Calculated properties

Compound & Space group & System & Method & Remark & Result \\
\hline
orthorhombic LaPt2Ge(100) surface & Cmcm & slab thickness = 10.2 Å & GGA-PBEsol & - & work function 3.68 eV \\
tetragonal RhCu & I41/amd & - & GGA-PBEsol & - & cell volume per atom 12.5 A^3/atom \\
orthorhombic Ba2Cu3O5(010) surface & Immm & slab thickness = 3.9 Å & BEEF-vdW & - & work function 2.87 eV \\
WRh3Al2 & - & thin (101)-oriented layer, ~11 Å slab cut parallel to {301} of the tetragonal parent structure, with Ga occupying the outermost Al sites & GGA-PBEsol & - & work function 4.19 eV \\
tetragonal Co2ZrSi2 & I4/mmm & substitutional hafnium on the cobalt site (Hf_{Co}), 1-in-10 replacement & MACE-MPA-0 (machine-learned potential) & - & substitutional energy 1.84 eV \\
tetragonal VMn2Zn & P4/mmm & - & GGA-PBEsol & doubtful & formation energy from the elements -0.08 eV/atom \\
Bi3SbSeTe5 & R3m & S substituting for Se, 1 in 4 & rVV10 & - & substitutional energy -0.08 eV \\
Zn2AlTe4 & P-42m & Ni substituting for Zn, 1 in 8 & HSE & - & density of states within about 0.4 eV of the Fermi energy 0.388 states/eV per atom \\